Computed values

α-cristobalite SiO2(101) with 4.9 single silanols per nm², reaction O-BCl2* + NH3 → O-BCl(NH2)* + HCl (co-reactant's ligand exchange; following O-H* + BCl3 → O-BCl2* + HCl; the grafted B is bonded to one O of the surface), 1.63 nm² cell by HSE06-D3(BJ)//r2SCAN+rVV10 (remark: r2SCAN+rVV10 missed its lab check on barriers; other bonds change too) → E<sub>a</sub>,overall incl. desorption (largest energy increase from any state to a later one) 1.19 eV
gas-phase dissociative ionization e⁻ + RhCp(C2H4)(CO) → RhCp(CO)⁺ + C2H4 + 2 e⁻ by r2SCAN-D4//ωB97X-D3(BJ) (remark: not checked against measurements) → thermodynamic threshold (T = 0 K) 8.98 eV
4H-SiC (P63mc) with As on 2.08% of the Si sites (1.0×10²¹ cm⁻³), periodic array of neutral dopants, site beside 4 C (quasi-cubic), at the undoped r2SCAN lattice, site symmetry 3m, no spin-orbit coupling by TASK on r2SCAN geometries (remark: the same calculation in HSE06 missed its lab check; another form is close in energy, and other methods may prefer it) → Fermi level position with respect to the valence band edge (E<sub>F</sub> − E<sub>v</sub>) 3.269 eV, conduction-electron optical mass m<sub>opt</sub> 0.450 m_e, intraband plasma frequency 1.76 eV
low-density amorphous InGaZnO<sub>4</sub> (4.75 g/cm³), Ga atom (bonded to 4 O; 3.24 Å from the defect) at an O vacancy (charge +2; the missing O was bonded to 1 In and 2 Zn; nearest metals In at 2.3 Å, Zn at 2.5 Å, Zn at 2.8 Å, Ga at 3.2 Å and Ga at 3.4 Å) by r2SCAN (remark: such values missed their lab check; a learned potential made the glass) → ⁷¹Ga QCC (C_Q) 22.9 MHz, quadrupole asymmetry parameter η 0.35
4H-SiC(0001) passivated with one OH group per surface silicon, band of the antisymmetric C-H stretch of CH3 bonded to Si (6 modes per cell) at the reacting site after the step O-H* + SiMe3(NMe2) → O-SiMe3* + HNMe2, 1.0 nm² cell by PBEsol (remark: an idealized termination; the product may have lower forms) → average length of the stretching bonds 1.102 Å
unimolecular decomposition of GaF<sub>3</sub>(g) to GaF<sub>2</sub>(g) and F(g) by PBE0-D3(BJ)//ωB97X-D3(BJ) (remark: not checked against measurements) → bond strength (BDE, 0 K) 4.95 eV
a 2-atom Co cluster on bare monoclinic HfO2(-111), lowest form found, unreacted with the surface by r2SCAN+rVV10 (remark: this method missed its lab check) → average energy per atom needed to remove all atoms of the cluster from the surface to vacuum as free atoms 2.74 eV
step in which adsorbed Al(C<sub>2</sub>H<sub>5</sub>)<sub>3</sub>Cl and adsorbed TaCl<sub>4</sub> react to give adsorbed Al(C<sub>2</sub>H<sub>5</sub>)<sub>2</sub>Cl and adsorbed Ta(C<sub>2</sub>H<sub>5</sub>)Cl<sub>4</sub> on Al-terminated Al<sub>3</sub>Ta(110) by rev-vdW-DF2 (remark: this method puts whole depositions too far uphill; the program warned about an electronic state) → reaction energy relative to isolated adsorbed species, without coadsorbate interactions 0.25 eV
isolated system of one neutral silicon atom and one neutral tin atom, lowest electronic state found, head-on collision, by centre-of-mass energy by scalar-relativistic LDA (remark: not checked against measurements) → minimum approach distance at an energy of 1000 eV 0.547 Å, minimum approach distance at an energy of 3000 eV 0.3707 Å
the reaction CH3CH2CH2CH* → CH3CH2CH2C* + H* on Al-terminated Al3Ti(110) by rev-vdW-DF2 (remark: this method missed its lab check) → E<sub>TS</sub> − E<sub>IS</sub>, with the adsorbed reactant as initial state 0.50 eV
amorphous In-Ga-Zn oxide (In:Ga:Zn = 1:3:2), Ga atom (bonded to 4 O at 1.82 to 1.89 Å), defect-free, quenched sample 3 by r2SCAN (remark: such values missed their lab check; a learned potential made the glass) → ⁷¹Ga QCC (C_Q) -17.5 MHz, quadrupole asymmetry parameter η 0.82
interstitial O<sub>2</sub> molecule in amorphous In-Ga-Zn oxide (In:Ga:Zn = 4:1:1), at a site beside a void where it rests at charge 0 as a triplet O2 molecule, with O bonded to In at 2.49 Å, and O bonded to no metal by DD-PBE0 (remark: a learned potential made the glass; not checked against measurements, and a related check on crystals missed; one site in one model) → (0/-2) CTL below the CBM 0.95 eV
NH<sub>2</sub>/NH-terminated amorphous Si<sub>3</sub>N<sub>4</sub> (4.3 NH<sub>2</sub>/nm², 4.3 NH/nm²), reaction N-H* + MoO2Cl2 → N-MoO2Cl* + HCl at a full inhibitor layer of pinacolborane (bound by HBpin + H* → BC6H12O2* + H2; 1.7 per nm²), 1.16 nm² cell, gas at 10 Pa by transition-state theory on rev-vdW-DF2//r2SCAN+rVV10 (remark: not checked against measurements; an unconfirmed saddle; its edge-sharing tetrahedra may be unusually reactive; one patch of a glass that a learned potential made; the slab has a lower form; with estimated vibrations) → log10 of the net rate per site in s⁻¹ at 250 °C, ignoring competing reactions -5.4, log10 of the net rate per site in s⁻¹ at 400 °C, ignoring competing reactions -4.5, log10 of the net rate per site in s⁻¹ at 550 °C, ignoring competing reactions -3.9
complex of MoH(O)<sub>2</sub>Br with Al(CH<sub>3</sub>)<sub>2</sub>Br formed when MoO<sub>2</sub>Br<sub>2</sub> and AlH(CH<sub>3</sub>)<sub>2</sub> exchange ligands in the gas phase, singlet by ωB97X-D3(BJ) → ΔS(298 K, 1 bar) relative to separated reactants -175.8 J/(mol K), internuclear distance R(O–Al) of the additional bond between the two reactant fragments 1.82 Å, O-Al MBO (additional reactant–reactant bond) 0.69, Σq_Hirshfeld (atoms of reactant 1) -0.03 e
diamond cubic silicon (Fd-3m), H<sub>Si</sub> defect by r2SCAN → number of unpaired electrons in the +1 charge state 0.0, number of unpaired electrons in the 0 charge state 1, number of unpaired electrons in the -1 charge state 0.0, local magnetic moment on the H atom in charge state 0, within its PAW sphere 0.00 Bohr magnetons
TaC (tantalum carbide) (Fm-3m), cleavage fracture on (110) planes, cut between atomic planes 1.58 Å apart, with Ta and C outermost on both sides by r2SCAN (remark: not checked against measurements; r2SCAN probably overstates the clean faces' magnetism) → ideal work of separation W<sub>sep</sub> to create two unrelaxed surfaces 7.85 J/m², maximum traction under rigid separation 53.4 GPa, separation δ at maximum traction 0.56 Å, unrelaxed cleavage energy per broken bond 1.72 eV
non-crystalline In-Zn oxide of metal composition In:Zn = 5:1, Zn atom (neighbours O at 1.98, 1.99, 2.09, 2.10 and 2.11 Å; nearest metal Zn at 2.86 Å; 4.25 Å from the defect) at an O vacancy holding two H (charge +1; as two H on metals; the missing O was bonded to 3 In; nearest metals In at 2.1 Å, In at 2.1 Å, In at 2.2 Å, Zn at 3.3 Å and Zn at 3.4 Å) by r2SCAN (remark: a learned potential made the glass; the structure isn't a minimum in HSE06; the isotropic part lacks core polarization; this form is never the stable one in HSE06) → contact hyperfine coupling to the Zn-67 nucleus -23.8 MHz, zinc-67 principal hyperfine parameter A of smallest magnitude -19.3 MHz, ⁶⁷Zn hyperfine tensor eigenvalue of second-largest magnitude -20.9 MHz, ⁶⁷Zn hyperfine principal value (largest in magnitude) -31.1 MHz
surface reaction H<sub>2</sub>O(ads) + F(ads) → HF(ads) + OH(ads) on Mo(321) by r2SCAN+rVV10//rev-vdW-DF2 (remark: not checked against measurements) → reaction energy relative to isolated adsorbed species, without coadsorbate interactions 0.46 eV
clean Co(0001), C atom (bonded to 3 H and Si; one of 3 alike) of intact adsorbed SiMe3Cl, coverage 1.19 per nm² by r2SCAN ΔSCF on r2SCAN+rVV10 geometries (remark: not checked against measurements; at best metastable, as a reacted form is lower) → initial-state part of the C 1s shift (relative to C bonded to 3 H and Si in gaseous SiMe3Cl, after adding the adsorbate-free surface's work function) 1.01 eV
amorphous Al<sub>2</sub>O<sub>3</sub> surface with an OH density of 7.2 nm⁻², reaction Mo(cht)(CO)3 → Mo(cht)(CO)2* + CO (Mo(cht)(CO)3 = tricarbonyl(cycloheptatriene)molybdenum) at a full inhibitor layer of bis(dimethylamino)dimethylsilane (bound by SiMe2(NMe2)2 + H* → SiC4H12N* + C2H7N; 1.8 per nm²), less one molecule per cell,, 1.11 nm² cell by optB88-vdW//r2SCAN+rVV10 (remark: not checked against measurements; one patch of a glass that a learned potential made; the slab has a lower form) → apparent activation energy relative to the separated reactants 0.19 eV, E<sub>a</sub> from the adsorbed state 1.47 eV, change in transition-state energy due to the inhibitor (inhibited − uninhibited, most favorable site on each) 0.04 eV, ΔE, separated reactants → adsorbed products -0.21 eV, ΔE<sub>r</sub> for non-interacting reactants going to non-interacting products -0.30 eV
gas-phase reaction SiH3(dmp) → SiH3 + dmp, dmp: 3-dimethylaminopropyl by PBE0-D3(BJ) (remark: not checked against measurements) → enthalpy of bond dissociation at 298 K 347.8 kJ/mol, ΔS(298 K, 1 bar) for the reaction 192 J/(mol K)
solid Ni(C7H14NS2)2 (C7H14NS2 has SMILES CCCN(CCC)C(=S)[S-]), molecular crystal, space group P-1, 2 formula units per primitive cell, an ordered model of a disordered crystal by rev-vdW-DF2 → Ni-S bond length (avg.) 2.201 Å, shortest intermolecular sulfur–hydrogen contact distance 2.73 Å, shortest intermolecular carbon–hydrogen contact distance 2.81 Å, shortest intermolecular hydrogen–hydrogen contact distance 2.24 Å, shortest intermolecular nickel–carbon contact distance 3.87 Å
reaction Ru(C6H6)(chd)* → Ru(cyclo[CH2CHCHCHCHCH])(C6H6)* + H* on Ru(0001) precovered with 5.0 O per nm², 1.59 nm² cell, chd: 1,3-cyclohexadiene by optB88-vdW//rev-vdW-DF2 (remark: the same calculation in rev-vdW-DF2 missed its lab check on clean surfaces' barriers) → E<sub>TS</sub> − E<sub>IS</sub>, with the adsorbed reactant as initial state 1.31 eV, change in apparent activation energy relative to the clean surface, both measured from the gas phase 0.23 eV
ZnEt2 adsorbed on fluorinated bixbyite In2O3(111), with 3.4 bridging F per nm², coverage 0.56 per nm², reacted: split into ZnC2H5 (on F and O) and C2H5 (on O), 1 Zn-C bond opened by RPBE-D3//r2SCAN+rVV10 (remark: not checked against measurements; electrons probably enter the slab's conduction band, so it's sensitive to the cell and method; other products may be lower) → reactive chemisorption energy, gas-phase reference (negative = exothermic) -1.45 eV